According to ωB97X-D3(BJ), gaseous AsMe2(OtBu) (name: (tert-butoxy)dimethylarsine) has an As–C distance (center to ligand) of 1.944 angstrom, a distance between As and O of 1.803 angstrom, a ∠C–As–C of 97 deg, a θ_min(C–As–O) of 94 deg and a largest carbon–arsenic–oxygen bond angle of 97 deg.